DFT results

Q: What does MS-PBEl give for SrMg2Ag2 in I4/mmm (on the lattice of SrMg2Zn2)?
A: The electronic density of states near the Fermi level (within about 0.2 eV) is 0.497 states/eV per atom.

Q: What does r²SCAN+D3(BJ) give for Ba2N in R-3m?
A: The electronic density of states near the Fermi level (within about 0.2 eV) is 0.537 states/eV per atom and the average Fermi velocity is 3.096 10⁵ m/s.

Q: What does HSE06 give for ordered In0.5Al1.5NP in No. 156?
A: The electronic density of states near the Fermi level (within about 0.2 eV) is 0.056 states/eV per atom.

Q: What does LDA give for Pt4AgPdPb2 in No. 12 (using the Pt4AgPdGe2 cell parameters)?
A: The electronic density of states near the Fermi level (within about 0.2 eV) is 0.334 states/eV per atom.